Simulation summary

IrF4 (Fdd2) was studied in r2SCAN meta-GGA, where its net magnetic moment equals 0.20 μB per atom.
Li3Sr3Ni4N4 (Immm) was studied in r2SCAN meta-GGA, where its net magnetic moment equals 0.00 μB per atom.
Eu2PI (R-3m) was studied in r²SCAN+rVV10, where its net magnetic moment equals 3.50 μB per atom.
MgVO3 (Cmcm) was studied in r2SCAN meta-GGA, where its net magnetic moment equals 0.00 μB per atom.
Y6PdTe2 (Pnma) was studied in r²SCAN+rVV10, where its net magnetic moment equals 0.03 μB per atom.
AgCuF3 (P-1) was studied in r2SCAN meta-GGA, where its net magnetic moment equals 0.00 μB per atom.
Ni3Sb4O6F6 (I-43m) was studied in r²SCAN+U, where its net magnetic moment equals 0.00 μB per atom.
Within r²SCAN+U, NiV3O8 (P1) is found to have a net magnetic moment of 0.25 μB per atom.
Sc6RhTe2 (P-62m) was studied in r2SCAN meta-GGA, where its net magnetic moment equals 0.11 μB per atom.
Within r²SCAN+U, FeB2O4 (P-1) is found to have a net magnetic moment of 0.00 μB per atom.
Within r2SCAN meta-GGA, Ti2Co6B (Fm-3m) is found to have a net magnetic moment of 0.33 μB per atom.
Within r2SCAN meta-GGA, Gd2WO6 (P212121) is found to have a net magnetic moment of 0.00 μB per atom.